First-principles data

1. O dopant at a symmetric tilt grain boundary in bcc Mo (Σ17, boundary plane (530), rotation axis [001]), 1.15 solute atoms/nm²: RPBE (remark: the same calculation in r2SCAN missed its lab check) segregation energy from its most stable site in bulk Mo (negative if bound) (most stable site) -2.09 eV